Simulation summary

RbCl (rubidium chloride) (space group #160), S_Cl center (site 2 of 2), dopant: S, 25%; r²SCAN (remark: doubtful: differences from other cells or methods may come from unequal k-meshes, smearings or other settings); maximum atom-resolved spin moment: 0.954 Bohr magnetons
Cu2 Pd1 Sn4 (space group #166); GGA-PBEsol; volume: 20.1 Å³ per atom